Formula & Case & Functional & Length of the new H-O bond in the product [Å] & Length of the new N-Zn bond in the product [Å] \\
\hline
bare wurtzite ZnO(10-10) & reaction NH3 → NH2* + H* (dissociative adsorption), 1.34 nm² cell & r2SCAN+rVV10 & 1.00 & 1.89 \\